Calculations on GaTeBr (space group Cmc2_1) with r2SCAN+rVV10 yield a me* along a of 0.23 m_e, an electron effective mass along the c axis of 0.56 m_e and an electron mass parallel to the b-axis of 2.6 m_e.
Calculations on CaZrO3 (space group R-3) with DFT-r2SCAN yield an in-plane (ab) electron effective mass of 2.0 m_e and an electron effective mass along the c axis of 8.0 m_e.
With DFT-r2SCAN, we obtain for Li3Y3SnS8 (space group R-3m) an in-plane (ab) electron effective mass of 0.27 m_e and an electron effective mass along the c axis of 0.72 m_e.
Calculations on C4H12Cl9NW3 (space group P-3m1) with r2SCAN+rVV10 yield an in-plane (ab) electron effective mass of 12 m_e and an electron effective mass along the c axis of 2.1 m_e.
With r2SCAN+rVV10, we obtain for Na3La2CeS6 (space group C2/m) a me* (⊥ ab) of 0.77 m_e, a me* along a of 0.98 m_e and an electron mass parallel to the b-axis of 0.99 m_e.
Calculations on Cs2K3NaCl6 (space group C2/m) with r2SCAN+rVV10 yield an effective electron mass at 3° to the ab-plane normal of 0.43 m_e and an electron effective mass perpendicular to that direction of 0.45 m_e.
With r2SCAN+rVV10, we obtain for C2HCuN4O2 (space group P2_12_12_1) an electron mass parallel to the b-axis of 5.4 m_e, a me* along a of 8.0 m_e and an electron effective mass along the c axis of 9.9 m_e.
With DFT-r2SCAN, we obtain for Ca3Cr2H12 (space group P-3m1) an in-plane (ab) electron effective mass of 3.9 m_e and an electron effective mass along the c axis of 13 m_e.
With r2SCAN+rVV10, we obtain for C8H6N4OS (space group P-1) a me* at 11° from b of 2.8 m_e, an electron m* at 25° relative to the a axis of 4.8 m_e and an electron mass 10° off the [1−11] direction of 12 m_e.
With DFT-r2SCAN, we obtain for MgZrPt2Sb2 (space group I-42d) an in-plane (ab) electron effective mass of 0.22 m_e and an electron effective mass along the c axis of 0.12 m_e.
With r2SCAN+rVV10, we obtain for Cs2HfSeS2 (space group Cmcm) an electron effective mass along the c axis of 0.28 m_e, a me* along a of 2.4 m_e and an electron mass parallel to the b-axis of 10 m_e.
With r2SCAN+U, we obtain for CrNbVO6 (space group P4_2nm) an in-plane (ab) electron effective mass of 1.8 m_e and an electron effective mass along the c axis of 1.3 m_e.